## Bi(OH)F2 (space group P1)
r²SCAN+rVV10 results
mass per unit volume: 7.23 g/cm³
energy above the lowest-energy combination of other phases: 20 meV atom⁻¹
cohesion energy: 3.88 eV/atom

## Li6GaSi (lithium gallium silicide) (space group Cm)
DFT (r2SCAN) results
volume: 15.3 Å³ per atom

## BaCu2Sb2 (barium copper antimonide) (space group I4/mmm)
DFT (r2SCAN) results
enthalpy of formation: -0.54 eV/atom

## Fr2SiS3 (space group C2/m)
r²SCANh results
enthalpy of formation: -1.25 eV/atom

## Ca2PdWO6 (calcium palladium tungsten oxide) (space group P2_1/c)
DFT (r2SCAN) results
volume: 12.2 Å³ per atom

## LiMg2Mn2Te5 (lithium magnesium manganese telluride) (space group C2)
DFT (r2SCAN) results
mass per unit volume: 4.16 g/cm³
cohesion energy: 3.05 eV/atom
N(E_F): 0.36 per eV per atom

## stannite CuZn2GaSe4 (space group I-42m)
r²SCANh results
volume: 22.2 Å³ per atom

## CsBeAlF6 (cesium beryllium aluminum fluoride) (space group P2_1/m)
DFT (r2SCAN) results
volume: 14.8 Å³ per atom

## EuAsO4 (space group I4_1/a)
DFT (PBEsol) results
f-electron excitation energy to the unoccupied bands in the Hubbard-I approximation: 8.4 eV

## Mg-Au-In-Ga compound Mg3Au2In3Ga (space group I4mm)
DFT (PBE) results
enthalpy of formation: -0.29 eV/atom

## Tl3MnFeS4 (space group P1)
DFT (r2SCAN) results
mass per unit volume: 5.86 g/cm³
cohesion energy: 3.52 eV/atom

## RbLiBeF4 (rubidium lithium beryllium fluoride) (space group Pna2_1)
DD-RSH-CAM with spin-orbit coupling results
theoretical DD-RSH-CAM minimum direct gap minus fundamental gap: 0.00 eV